DFT results

Crystal & Theory & Remark & Bond dissociation energy (BDE) at 0 K [eV] \\
\hline
gas-phase dissociation BMe2F → BMe2 + F & ωB97M-V//ωB97X-D3(BJ) & not checked against measurements & 7.35 \\